DFT results

| Crystal | Case | Method | Remark | Ga 2p core-level binding energy shift relative to the Ga average in the defect-free film [eV] |
|---|---|---|---|---|
| amorphous InGaZnO<sub>4</sub> with a low mass density of 5.24 g cm⁻³ | Ga atom (neighbours O at 1.83, 1.83 and 1.87 Å; H at 1.62 Å; nearest metal Ga at 3.03 Å; 1.62 Å from the defect) at an O vacancy holding one H (charge -1; as H on metal; the missing O was bonded to 2 In and 1 Ga; nearest metals Ga at 1.8 Å, In at 2.2 Å, In at 2.5 Å, Ga at 3.2 Å and In at 3.5 Å) | HSE06 ΔSCF on r2SCAN geometries | not checked against measurements; a learned potential made the glass; metals trap two of the electrons, and in HSE06 such forms are almost never as stable as charge +1; includes a lasting rearrangement of the glass; without the cell's charged background, about 0.2 eV higher per unit of positive charge | 0.18 |